Simulation summary

With r2SCAN+rVV10//rev-vdW-DF2, we obtain for the reaction MoO(OH)* + H* → MoO* + H2O* on Mo(111) (remark: the same calculation in rev-vdW-DF2 missed its lab check; the saddle is only one stage's, and another may be higher; DFT didn't follow the whole path) an activation barrier from the separately adsorbed reactants of 2.14 eV.
Calculations on the reaction of adsorbed cyclo[C(CH₂)CHCHCHCH] with adsorbed O to adsorbed cyclo[C(CH)CHCHCHCH] and OH on Ru(0001) with r2SCAN+rVV10//rev-vdW-DF2 (remark: the same calculation in rev-vdW-DF2 missed its lab check) yield an activation barrier from the separately adsorbed reactants of 1.82 eV.
Calculations on Me-amd* + N₂H₄* → HMe-amd* + NH₂NH* on the Rh(111) surface (HMe-amd: N,N'-dimethylacetamidine, Me-amd: N,N'-dimethylacetamidinate) with rev-vdW-DF2 (remark: this method missed its lab check) yield an activation barrier from the separately adsorbed reactants of 0.48 eV.